With LC-ωPBE-D3(BJ)/SMD//B3LYP-D4 with no outer waters, we obtain for the aqueous conversion of [Au(C6H4N3)(H2O)] (linear, singlet, ligand bound by 1 ring N) to [Au(C6H5N3)(OH)] (linear, singlet, ligand bound by 1 ring N, protonated at ring N) (balanced by liquid water; ligand, in any protonation state: benzotriazole) (remark: not checked against measurements) a standard free energy change ΔG° at 25 °C of -4.4 kJ mol⁻¹.
With LC-ωPBE-D3(BJ)/SMD//B3LYP-D4 with no outer waters, we obtain for the aqueous conversion of [In(C4H13N3)(H2O)3]³⁺ (distorted octahedral, singlet, ligand bound by 3 amine N) to [In(C4H13N3)(H2O)4]³⁺ (capped trigonal prismatic, singlet, ligand bound by 3 amine N) (balanced by liquid water; ligand, in any protonation state: diethylenetriamine) (remark: not checked against measurements) a standard free energy change ΔG° at 25 °C of 22.3 kJ mol⁻¹.
With ωB97M-V/SMD//B3LYP-D4 with 12 explicit outer waters and a learned potential's vibrations, we obtain for the aqueous conversion of [Pb(HO2)(H2O2)(OH)(H2O)] (seesaw, singlet, ligand bound by 1 O and 1 OH, protonated at O ×2 and coordinated O) to [Pb(HO2)2(H2O)] (trigonal pyramidal, singlet, ligand bound by 2 O, protonated at O ×2) (balanced by liquid water; ligand, in any protonation state: peroxide) (remark: not checked against measurements; unsure by about 10 kJ/mol) a standard free energy change ΔG° at 25 °C of 11.0 kJ mol⁻¹.
Calculations on the aqueous conversion of [Zn(C6H5O3)(H2O)4]⁺ (octahedral, singlet, ligand bound by 1 carbonyl O and 1 phenolic O) to [Zn(C6H5O3)(H2O)2]⁺ (tetrahedral, singlet, ligand bound by 1 carbonyl O and 1 phenolic O) (balanced by liquid water; ligand, in any protonation state: maltolate) with ωB97M-V/SMD//B3LYP-D4 with no outer waters (remark: not checked against measurements) yield a standard free energy change ΔG° at 25 °C of 19.4 kJ mol⁻¹.
Calculations on the aqueous conversion of [Co(C2H2N3)(H2O)5]⁺ (octahedral, quartet, ligand bound by 1 ring N) to [Co(C2H3N3)(OH)(H2O)3]⁺ (trigonal bipyramidal, quartet, ligand bound by 1 ring N, protonated at ring N) (balanced by liquid water; ligand, in any protonation state: 1,2,4-triazole) with ωB97M-V/SMD//B3LYP-D4 with no outer waters (remark: not checked against measurements) yield a standard free energy change ΔG° at 25 °C of 24.2 kJ mol⁻¹.
With ωB97M-V/SMD//B3LYP-D4 with 12 explicit outer waters and a learned potential's vibrations, we obtain for the aqueous conversion of [Nb(O2)3(H2O)]⁻ (capped octahedral, singlet, ligand bound by 6 O) to [Nb(O2)3(H2O)2]⁻ (dodecahedral, singlet, ligand bound by 6 O) (balanced by liquid water; ligand, in any protonation state: peroxide) (remark: not checked against measurements; unsure by about 10 kJ/mol) a standard free energy change ΔG° at 25 °C of 4.0 kJ mol⁻¹.
Calculations on the aqueous conversion of [Fe(C3H7NO2)(OH)(H2O)4]²⁺ (octahedral, sextet, ligand bound by 1 carboxyl O, protonated at amine N) to [Fe(C3H7NO2)(OH)(H2O)3]²⁺ (octahedral, sextet, ligand bound by 2 carboxyl O, protonated at amine N) (balanced by liquid water; ligand, in any protonation state: β-alaninate) with LC-ωPBE-D3(BJ)/SMD//B3LYP-D4 with no outer waters (remark: not checked against measurements) yield a standard free energy change ΔG° at 25 °C of -3.9 kJ mol⁻¹.
With r²SCAN-D4/SMD//B3LYP-D4 with no outer waters, we obtain for the aqueous conversion of [Ca(H2PO4)(H2O)7]⁺ (dodecahedral, singlet, ligand bound by 1 phosphoryl O, protonated at phosphoryl O ×2) to [Ca(H2PO4)(H2O)6]⁺ (capped trigonal prismatic, singlet, ligand bound by 1 phosphoryl O, protonated at phosphoryl O ×2) (balanced by liquid water; ligand, in any protonation state: phosphate) (remark: not checked against measurements) a standard free energy change ΔG° at 25 °C of -4.3 kJ mol⁻¹.
Calculations on the aqueous conversion of [Sc(C4H4O6)(H2O)4]⁺ (pentagonal bipyramidal, singlet, ligand bound by 1 alcohol OH and 2 carboxyl O, protonated at alcohol O and coordinated alcohol O) to [Sc(C4H4O6)(H2O)5]⁺ (square antiprismatic, singlet, ligand bound by 1 alcohol OH and 2 carboxyl O, protonated at alcohol O and coordinated alcohol O) (balanced by liquid water; ligand, in any protonation state: L-tartrate) with PBE0-D3(BJ)/SMD//B3LYP-D4 with no outer waters (remark: not checked against measurements) yield a standard free energy change ΔG° at 25 °C of 19.1 kJ mol⁻¹.
With LC-ωPBE-D3(BJ)/SMD//B3LYP-D4 with no outer waters, we obtain for the aqueous conversion of [Cu(C3H4N2)(H2O)3]⁺ (roughly seesaw, singlet, ligand bound by 1 ring N, protonated at ring N) to [Cu(C3H4N2)(H2O)]⁺ (linear, singlet, ligand bound by 1 ring N, protonated at ring N) (balanced by liquid water; ligand, in any protonation state: pyrazole) (remark: not checked against measurements) a standard free energy change ΔG° at 25 °C of -14.8 kJ mol⁻¹.
Calculations on the aqueous conversion of [VO(C2O4)(OH)(H2O)2] (octahedral, singlet, ligand bound by 2 carboxyl O) to [VO2(C2HO4)(H2O)2] (octahedral, singlet, ligand bound by 2 carboxyl O, protonated at carboxyl O) (balanced by liquid water; ligand, in any protonation state: oxalate) with ωB97M-V/SMD//B3LYP-D4 with 12 explicit outer waters and a learned potential's vibrations (remark: not checked against measurements; unsure by about 10 kJ/mol) yield a standard free energy change ΔG° at 25 °C of 19.0 kJ mol⁻¹.
With LC-ωPBE-D3(BJ)/SMD//B3LYP-D4 with no outer waters, we obtain for the aqueous conversion of [WO(C2H2O3)(OH)2(H2O)] (distorted octahedral, singlet, ligand bound by 1 alcohol O and 1 carboxyl O) to [WO2(C2H3O3)(OH)] (trigonal bipyramidal, singlet, ligand bound by 1 alcohol O and 1 carboxyl O, protonated at carboxyl O) (balanced by liquid water; ligand, in any protonation state: glycolate) (remark: not checked against measurements) a standard free energy change ΔG° at 25 °C of 16.7 kJ mol⁻¹.
With LC-ωPBE-D3(BJ)/SMD//B3LYP-D4 with no outer waters, we obtain for the aqueous conversion of [MoO3(C2H4NO2)]⁻ (distorted trigonal bipyramidal, singlet, ligand bound by 1 O on N and 1 carbonyl O, protonated at amide N) to [MoO3(C2H4NO2)(H2O)]⁻ (octahedral, singlet, ligand bound by 1 O on N and 1 carbonyl O, protonated at amide N) (balanced by liquid water; ligand, in any protonation state: acetohydroxamate) (remark: not checked against measurements) a standard free energy change ΔG° at 25 °C of 18.4 kJ mol⁻¹.
With r²SCAN-D4/SMD//B3LYP-D4 with no outer waters, we obtain for the aqueous conversion of [In(C7H6N2)(OH)(H2O)4]²⁺ (octahedral, singlet, ligand bound by 1 ring N, protonated at ring N) to [In(C7H6N2)(OH)(H2O)5]²⁺ (pentagonal bipyramidal, singlet, ligand bound by 1 ring N, protonated at ring N) (balanced by liquid water; ligand, in any protonation state: benzimidazole) (remark: not checked against measurements) a standard free energy change ΔG° at 25 °C of 14.5 kJ mol⁻¹.
With PBE0-D3(BJ)/SMD//B3LYP-D4 with no outer waters, we obtain for the aqueous conversion of [Ga(C2H3N3)(OH)(H2O)4]²⁺ (octahedral, singlet, ligand bound by 1 ring N, protonated at ring N) to [Ga(C2H3N3)(OH)(H2O)3]²⁺ (trigonal bipyramidal, singlet, ligand bound by 1 ring N, protonated at ring N) (balanced by liquid water; ligand, in any protonation state: 1,2,3-triazole) (remark: not checked against measurements) a standard free energy change ΔG° at 25 °C of 12.8 kJ mol⁻¹.
With r²SCAN-D4/SMD//B3LYP-D4 with no outer waters, we obtain for the aqueous conversion of [La(NH2OH)(H2O)7]³⁺ (dodecahedral, singlet, ligand bound by 1 O on N, protonated at amine N) to [La(NH2OH)(H2O)8]³⁺ (capped square antiprismatic, singlet, ligand bound by 1 O on NH, protonated at coordinated O on N) (balanced by liquid water; ligand, in any protonation state: hydroxylamine) (remark: not checked against measurements) a standard free energy change ΔG° at 25 °C of -0.4 kJ mol⁻¹.
Calculations on the aqueous conversion of [Cu(C3H3O4)(H2O)2] (distorted T-shaped, singlet, ligand bound by 1 carboxyl O, protonated at carboxyl O) to [Cu(C3H3O4)(H2O)3] (tetrahedral, singlet, ligand bound by 1 carboxyl O, protonated at carboxyl O) (balanced by liquid water; ligand, in any protonation state: malonate) with LC-ωPBE-D3(BJ)/SMD//B3LYP-D4 with no outer waters (remark: not checked against measurements) yield a standard free energy change ΔG° at 25 °C of 14.5 kJ mol⁻¹.
With ωB97M-V/SMD//B3LYP-D4 with 12 explicit outer waters and a learned potential's vibrations, we obtain for the aqueous conversion of [Ce(C5H7O2)(OH)(H2O)5]⁺ (dodecahedral, doublet, ligand bound by 2 carbonyl O) to [Ce(C5H7O2)(OH)(H2O)4]⁺ (pentagonal bipyramidal, doublet, ligand bound by 2 carbonyl O) (balanced by liquid water; ligand, in any protonation state: acetylacetonate) (remark: not checked against measurements; unsure by about 10 kJ/mol) a standard free energy change ΔG° at 25 °C of 5.0 kJ mol⁻¹.
Calculations on the aqueous conversion of [Zr(H2PO2)(OH)3(H2O)2] (distorted octahedral, singlet, ligand bound by 1 O) to [Zr(H2PO2)(OH)3(H2O)] (trigonal bipyramidal, singlet, ligand bound by 1 O) (balanced by liquid water; ligand, in any protonation state: hypophosphite) with r²SCAN-D4/SMD//B3LYP-D4 with no outer waters (remark: not checked against measurements) yield a standard free energy change ΔG° at 25 °C of 24.5 kJ mol⁻¹.
With r²SCAN-D4/SMD//B3LYP-D4 with no outer waters, we obtain for the aqueous conversion of C5H2F6O2 (singlet, closed by a hydrogen bond from an acidic OH to another of its oxygens, protonated at carbonyl O) to C5H2F6O2 (singlet, protonated at C) (ligand, in any protonation state: hexafluoroacetylacetonate) (remark: not checked against measurements) a standard free energy change ΔG° at 25 °C of 24.6 kJ mol⁻¹.
With ωB97M-V/SMD//B3LYP-D4 with no outer waters, we obtain for the aqueous conversion of [In(C3H4N2)(OH)(H2O)4]²⁺ (octahedral, singlet, ligand bound by 1 ring N, protonated at ring N) to [In(C3H4N2)(OH)(H2O)5]²⁺ (pentagonal bipyramidal, singlet, ligand bound by 1 ring N, protonated at ring N) (balanced by liquid water; ligand, in any protonation state: imidazole) (remark: not checked against measurements) a standard free energy change ΔG° at 25 °C of 14.3 kJ mol⁻¹.
Calculations on the aqueous conversion of [Fe(CN)3(H2O)3]⁻ (octahedral, quintet, ligand bound by 3 C) to [Fe(CN)3(H2O)3]⁻ (octahedral, singlet, ligand bound by 3 C) (ligand, in any protonation state: cyanide) with PBE0-D3(BJ)/SMD//B3LYP-D4 with no outer waters (remark: not checked against measurements; a species may have a lower form) yield a standard free energy change ΔG° at 25 °C of 33.2 kJ mol⁻¹.
Calculations on the aqueous conversion of [MnF2(OH)(H2O)]⁻ (distorted tetrahedral, sextet) to [MnF2(OH)]⁻ (trigonal planar, sextet) (balanced by liquid water) with r²SCAN-D4/SMD//B3LYP-D4 with no outer waters (remark: not checked against measurements) yield a standard free energy change ΔG° at 25 °C of 16.7 kJ mol⁻¹.
Calculations on the aqueous conversion of [Co(HO2)2(H2O)3] (trigonal bipyramidal, quartet, ligand bound by 2 O, protonated at O ×2) to [Co(HO2)2(H2O)2] (tetrahedral, quartet, ligand bound by 2 O, protonated at O ×2) (balanced by liquid water; ligand, in any protonation state: peroxide) with PBE0-D3(BJ)/SMD//B3LYP-D4 with no outer waters (remark: not checked against measurements) yield a standard free energy change ΔG° at 25 °C of 8.8 kJ mol⁻¹.
Calculations on the aqueous conversion of [Bi(C3H4N2)(OH)(H2O)4]²⁺ (pentagonal pyramidal, singlet, ligand bound by 1 ring N, protonated at ring N) to [Bi(C3H4N2)(OH)(H2O)5]²⁺ (pentagonal bipyramidal, singlet, ligand bound by 1 ring N, protonated at ring N) (balanced by liquid water; ligand, in any protonation state: pyrazole) with ωB97M-V/SMD//B3LYP-D4 with 12 explicit outer waters and a learned potential's vibrations (remark: not checked against measurements; unsure by about 10 kJ/mol) yield a standard free energy change ΔG° at 25 °C of 12.0 kJ mol⁻¹.
With ωB97M-V/SMD//B3LYP-D4 with 12 explicit outer waters and a learned potential's vibrations, we obtain for the aqueous conversion of [Fe(NO3)(H2O)5]²⁺ (pentagonal bipyramidal, sextet, ligand bound by 2 O) to [Fe(NO3)(H2O)5]²⁺ (octahedral, sextet, ligand bound by 1 O) (ligand, in any protonation state: nitrate) (remark: not checked against measurements; unsure by about 10 kJ/mol) a standard free energy change ΔG° at 25 °C of 12.0 kJ mol⁻¹.
With r²SCAN-D4/SMD//B3LYP-D4 with no outer waters, we obtain for the aqueous conversion of [Co(C2H5O7P2)(H2O)4]⁻ (octahedral, quartet, ligand bound by 2 phosphoryl O, protonated at alcohol O and phosphoryl O) to [Co(C2H5O7P2)(H2O)3]⁻ (octahedral, quartet, ligand bound by 3 phosphoryl O, protonated at alcohol O and phosphoryl O) (balanced by liquid water; ligand, in any protonation state: 1-hydroxyethane-1,1-diphosphonate) (remark: not checked against measurements) a standard free energy change ΔG° at 25 °C of 11.0 kJ mol⁻¹.
Calculations on the aqueous conversion of [MoCl(OH)5]²⁻ (octahedral, triplet) to [MoOCl(OH)3]²⁻ (trigonal bipyramidal, triplet) (balanced by liquid water) with ωB97M-V/SMD//B3LYP-D4 with no outer waters (remark: not checked against measurements) yield a standard free energy change ΔG° at 25 °C of 20.4 kJ mol⁻¹.
Calculations on the aqueous conversion of [Sn(HPO4)(OH)4(H2O)]²⁻ (octahedral, singlet, ligand bound by 1 phosphoryl O, protonated at phosphoryl O) to [Sn(H2PO4)(OH)5]²⁻ (octahedral, singlet, ligand bound by 1 phosphoryl O, protonated at phosphoryl O ×2) (balanced by liquid water; ligand, in any protonation state: phosphate) with PBE0-D3(BJ)/SMD//B3LYP-D4 with no outer waters (remark: not checked against measurements) yield a standard free energy change ΔG° at 25 °C of 0.5 kJ mol⁻¹.
With LC-ωPBE-D3(BJ)/SMD//B3LYP-D4 with no outer waters, we obtain for the aqueous conversion of [Ni(C2H4O7P2)(H2O)4]²⁻ (octahedral, triplet, ligand bound by 2 phosphoryl O, protonated at alcohol O) to [Ni(C2H4O7P2)(H2O)3]²⁻ (square pyramidal, triplet, ligand bound by 2 phosphoryl O, protonated at alcohol O) (balanced by liquid water; ligand, in any protonation state: 1-hydroxyethane-1,1-diphosphonate) (remark: not checked against measurements) a standard free energy change ΔG° at 25 °C of 13.6 kJ mol⁻¹.
Calculations on the aqueous conversion of [VO2(C2O4)(H2O)]⁻ (distorted trigonal bipyramidal, singlet, ligand bound by 2 carboxyl O) to [VO(C2O4)(OH)2(H2O)]⁻ (octahedral, singlet, ligand bound by 2 carboxyl O) (balanced by liquid water; ligand, in any protonation state: oxalate) with LC-ωPBE-D3(BJ)/SMD//B3LYP-D4 with no outer waters (remark: not checked against measurements) yield a standard free energy change ΔG° at 25 °C of 16.4 kJ mol⁻¹.
With PBE0-D3(BJ)/SMD//B3LYP-D4 with no outer waters, we obtain for the aqueous conversion of [Ni(C6H5O3)(H2O)4]⁺ (octahedral, triplet, ligand bound by 1 carbonyl O and 1 phenolic O) to [Ni(C6H5O3)(H2O)3]⁺ (square pyramidal, triplet, ligand bound by 1 carbonyl O and 1 phenolic O) (balanced by liquid water; ligand, in any protonation state: maltolate) (remark: not checked against measurements) a standard free energy change ΔG° at 25 °C of 15.6 kJ mol⁻¹.